Calculated properties

r²SCAN run on Al2BiO5 (space group C2/c), on the lattice of In2BiO5 finished: average distance from each atom to its closest neighbor = 2.029 Å, average nearest-neighbor distance at the 6-coordinate Al site = 2.118 Å
rev-vdW-DF2 run on CaCl4Sn (space group #12), keeping the CaSnBr4 lattice finished: average distance from each atom to its closest neighbor = 2.805 Å, average nearest-neighbor distance at the 3-coordinate Cl site = 2.845 Å
r²SCAN run on Y3Al5O12 (space group Ia-3d), on the lattice of Y3Fe5O12 finished: average distance from each atom to its closest neighbor = 1.910 Å, mean radius of the first coordination shell around the aluminum site = 1.897 Å
GGA-PBEsol run on CoAu2Pd (space group P4/mmm) finished: average distance from each atom to its closest neighbor = 2.691 Å, a-axis lattice constant = 2.797 Å, c-axis lattice parameter = 7.554 Å, average nearest-neighbor distance at the 12-coordinate Au site = 2.756 Å
GGA-PBEsol run on CrFrS2 (space group #166), ↑↑↓↓ finished: average distance from each atom to its closest neighbor = 2.682 Å
r²SCAN run on BaNbO8P2 (space group #164), sheared by +3.38% between the [0001] and [1-100] axes finished: average distance from each atom to its closest neighbor = 1.675 Å, distance from barium to the furthest atom in its first coordination sphere = 3.101 Å
r²SCAN run on GeSi (space group #82), keeping the SiSn lattice finished: average distance from each atom to its closest neighbor = 2.571 Å, average nearest-neighbor distance at the 4-coordinate Ge site = 2.614 Å
r²SCAN run on Ge2Pt3Si2Zr (space group #6), keeping the ZrNi3Ge2Si2 lattice finished: average distance from each atom to its closest neighbor = 2.446 Å, mean radius of the first coordination shell around the platinum site = 2.593 Å
r²SCAN run on V4CuNi3 (space group Fmm2), +1.5% biaxial strain in the (001) plane, other dimensions held finished: average distance from each atom to its closest neighbor = 2.506 Å, shortest center-to-vertex distance in the Cu coordination polyhedron = 2.512 Å, distance from copper to the furthest atom in its first coordination sphere = 2.664 Å
r²SCAN run on GeO6PbSe (space group #149), keeping the PbGeTeO6 lattice finished: average distance from each atom to its closest neighbor = 1.939 Å, average nearest-neighbor distance at the 6-coordinate Se site = 1.844 Å
r²SCAN run on Sr2Pd3Sb4 (space group P-4m2), on the lattice of Sr2Ni3Sb4 finished: average distance from each atom to its closest neighbor = 2.750 Å, average nearest-neighbor distance at the 4-coordinate Pd site = 2.576 Å
HSE run on Ba2GaO8Sc3 (space group #143), keeping the Ba2Al3GaO8 lattice finished: average distance from each atom to its closest neighbor = 1.971 Å, average nearest-neighbor distance at the 4-coordinate Sc site = 1.901 Å
r²SCAN run on Co5IrMo2 (space group #38), sheared by +2.25% between the [010] and [100] axes finished: average distance from each atom to its closest neighbor = 2.509 Å, shortest center-to-vertex distance in the Mo coordination polyhedron = 2.480 Å, distance from molybdenum to the furthest atom in its first coordination sphere = 2.671 Å
r²SCAN run on Ba2GaSn2 (space group #36), keeping the Ba2GaBi2 lattice finished: average distance from each atom to its closest neighbor = 3.138 Å, mean radius of the first coordination shell around the tin site = 3.385 Å
r²SCAN run on O3W (space group #113), sheared by +3% between the [110] and [001] axes finished: average distance from each atom to its closest neighbor = 1.798 Å, shortest center-to-vertex distance in the O coordination polyhedron = 1.775 Å, distance from oxygen to the furthest atom in its first coordination sphere = 2.015 Å
HSE run on Ag2S3SnTeZn (space group #8), sheared by +1.5% between the [100] and [010] axes finished: average distance from each atom to its closest neighbor = 2.461 Å, shortest center-to-vertex distance in the Ag coordination polyhedron = 2.549 Å, distance from silver to the furthest atom in its first coordination sphere = 2.792 Å
r²SCAN run on Fe5BGe2 (space group I4/mcm), on the lattice of Fe5BSi2 finished: average distance from each atom to its closest neighbor = 2.212 Å, average nearest-neighbor distance at the 10-coordinate Ge site = 2.451 Å
r²SCAN run on HgIr3V2 (space group #123), keeping the V2Ir3Zn lattice finished: average distance from each atom to its closest neighbor = 2.565 Å, average nearest-neighbor distance at the 12-coordinate Hg site = 2.831 Å
GGA-PBEsol run on Fe3CoPtNi7 (space group Pmmm), +1% biaxial strain in the (001) plane, other dimensions held finished: average distance from each atom to its closest neighbor = 2.482 Å, shortest center-to-vertex distance in the Fe coordination polyhedron = 2.467 Å, distance from iron to the furthest atom in its first coordination sphere = 2.579 Å
HSE run on CaO6Pb2Zr (space group #216), keeping the CaTiPb2O6 lattice finished: average distance from each atom to its closest neighbor = 2.174 Å, average nearest-neighbor distance at the 6-coordinate Zr site = 1.997 Å
GGA-PBEsol run on BMnPb (space group #11), 90-degree spiral spin configuration finished: average distance from each atom to its closest neighbor = 2.197 Å
r²SCAN+rVV10 run on Mo2S6Ti (space group #162), keeping the TiSn2S6 lattice finished: average distance from each atom to its closest neighbor = 2.483 Å, average nearest-neighbor distance at the 6-coordinate Mo site = 2.483 Å
HSE run on In2O7Ti2 (space group #12), +2% (001) biaxial strain, out-of-plane dimension fixed finished: average distance from each atom to its closest neighbor = 1.895 Å, shortest center-to-vertex distance in the Ti coordination polyhedron = 1.807 Å, distance from titanium to the furthest atom in its first coordination sphere = 1.891 Å
r²SCAN run on VTi2Si2C5 (space group P3m1), on the lattice of NbTi2Si2C5 finished: average distance from each atom to its closest neighbor = 1.963 Å, average nearest-neighbor distance at the 4-coordinate V site = 1.989 Å
r²SCAN+D3(BJ) run on S5Te3V2W2 (space group #156), keeping the W2Mo2S5Te3 lattice finished: average distance from each atom to its closest neighbor = 2.463 Å, average nearest-neighbor distance at the 6-coordinate V site = 2.510 Å
r²SCAN run on As2Ta (space group #12), +2% (001) biaxial strain, out-of-plane dimension fixed finished: average distance from each atom to its closest neighbor = 2.638 Å, shortest center-to-vertex distance in the Ta coordination polyhedron = 2.689 Å, distance from tantalum to the furthest atom in its first coordination sphere = 3.490 Å
r²SCAN run on CoSiV (space group #62), sheared by +1.8% between the [100] and [010] axes finished: average distance from each atom to its closest neighbor = 2.304 Å, shortest center-to-vertex distance in the V coordination polyhedron = 2.474 Å, distance from vanadium to the furthest atom in its first coordination sphere = 3.124 Å
GGA-PBEsol run on Cd2S3Sn2Te (space group #8), keeping the Pb2Sn2S3Te lattice finished: average distance from each atom to its closest neighbor = 2.653 Å, average nearest-neighbor distance at the 6-coordinate Cd site = 2.986 Å
GGA-PBEsol run on BC2Sc2 (space group #139), +1.5% (001) biaxial strain, out-of-plane dimension fixed finished: average distance from each atom to its closest neighbor = 1.773 Å, shortest center-to-vertex distance in the C coordination polyhedron = 1.484 Å, distance from carbon to the furthest atom in its first coordination sphere = 1.484 Å
r²SCAN run on Bi8O8STe3 (space group #123), sheared by +4.5% between the [110] and [001] axes finished: average distance from each atom to its closest neighbor = 2.497 Å, shortest center-to-vertex distance in the O coordination polyhedron = 2.277 Å, distance from oxygen to the furthest atom in its first coordination sphere = 2.394 Å
r²SCAN run on L21 CuNi2Sn, -3% (111) biaxial strain, out-of-plane dimension fixed finished: average distance from each atom to its closest neighbor = 2.490 Å, shortest center-to-vertex distance in the Sn coordination polyhedron = 2.500 Å, distance from tin to the furthest atom in its first coordination sphere = 2.542 Å
r²SCAN run on Al4Co2CuRu (space group #139), +1.5% (001) biaxial strain, out-of-plane dimension fixed finished: average distance from each atom to its closest neighbor = 2.478 Å, shortest center-to-vertex distance in the Co coordination polyhedron = 2.434 Å, distance from cobalt to the furthest atom in its first coordination sphere = 2.518 Å